With DFT (r2SCAN), we obtain for KZr3Te6 (R-3) an E_form of -1.2 eV/atom.

With r2SCAN+U+rVV10, we obtain for orthorhombic VCoCs₂Cl₆ (Pmma) an E_form of -1.8 eV/atom.

Calculations on orthorhombic Lu₃NaO₄Cl₂ (Cmcm) with DFT-PBE yield an E_form of -2.7 eV/atom.

With DFT (r2SCAN), we obtain for Cs2ThI3Cl3 (P31m) an E_form of -2.0 eV/atom.

Calculations on hexagonal NiSi (P6₃/mmc) with DFT-PBE yield an E_form of -0.4 eV/atom. As measured, NiSi (Pnma) has a formation enthalpy of -85.772 kJ/mol.

Calculations on CoTeBr (P3m1) with DFT-PBE yield an E_form of -0.2 eV/atom.

With r2SCAN+rVV10, we obtain for SnClF3 (P4/nmm) an E_form of -2.3 eV/atom.

Calculations on cubic CdPo (F4̄3m) with DFT (r2SCAN) yield an E_form of -0.4 eV/atom.